An ordered monolayer of the sulfonic acid C10H5F17O3S (R-SO3H → RSO3* + H*, R = 1H,1H,2H,2H-perfluorodecyl, H* on a surface anion) on clean AlN(10-10) surface was studied in rev-vdW-DF2 (remark: this kind of calculation missed its lab check), where its packing density with the lowest energy per molecule (out of 2.16, 2.59 and 3.24) equals 3.24 molecules/nm². An ordered monolayer of the sulfonic acid C6H6O3S (R-SO3H → RSO3* + H*, R = phenyl, H* on a surface anion) on clean alpha-Al2O3 (1-102) was studied in r²SCAN+rVV10 on rev-vdW-DF2 geometries (remark: this kind of calculation missed its lab check), where its packing density with the lowest energy per molecule (out of 2.74 and 4.11) equals 4.11 molecules/nm². Within r²SCAN+rVV10 on rev-vdW-DF2 geometries, an ordered monolayer of the carboxylic acid C12H24O3 (R-COOH → RCOO* + ½ H2, R = 11-hydroxyundecyl) on unmodified cobalt (0001) (remark: this kind of calculation missed its lab check) is found to have a packing density with the lowest energy per molecule (out of 3.81, 4.76 and 5.44) of 5.44 molecules/nm². An ordered monolayer of the phosphonic acid C7H9O3P (R-PO(OH)2 → RPO3H* + ½ H2, R = benzyl) on unmodified tantalum (110) was studied in r²SCAN+rVV10 on rev-vdW-DF2 geometries (remark: this kind of calculation missed its lab check), where its packing density with the lowest energy per molecule (out of 3.72, 4.35 and 5.21) equals 3.72 molecules/nm². An ordered monolayer of the thiol C2H6S (R-SH → RS* + ½ H2, R = ethyl) on bare Ir(111) was studied in r²SCAN+rVV10 on rev-vdW-DF2 geometries (remark: this kind of calculation missed its lab check), where its packing density with the lowest energy per molecule (out of 3.93, 4.49 and 5.24) equals 3.93 molecules/nm². Within optB88-vdW on rev-vdW-DF2 geometries, an ordered monolayer of the alcohol C12H26O (R-OH → RO* + H*, R = dodecyl, H* on a surface anion) on clean wz-ZnO(10-10) surface (remark: this kind of calculation missed its lab check; at one density or more, protons moved, so the layer isn't quite the equation's product) is found to have a packing density with the lowest energy per molecule (out of 2.98, 3.98 and 4.47) of 3.98 molecules/nm². Within r²SCAN+rVV10 on rev-vdW-DF2 geometries, an ordered monolayer of the phosphonic acid C10H6F17O3P (R-PO(OH)2 → RPO3H* + ½ H2, R = 1H,1H,2H,2H-perfluorodecyl) on unmodified nickel (111) (remark: this kind of calculation missed its lab check) is found to have a packing density with the lowest energy per molecule (out of 2.4, 2.75 and 3.21) of 3.21 molecules/nm². Within optB88-vdW on rev-vdW-DF2 geometries, an ordered monolayer of the thiol C12H26S (R-SH → RS* + ½ H2, R = dodecyl) on clean RuAl(110) surface (remark: this kind of calculation missed its lab check; r2SCAN+rVV10's magnetism here may be an artefact) is found to have a packing density with the lowest energy per molecule (out of 3.19, 3.99 and 5.32) of 3.99 molecules/nm².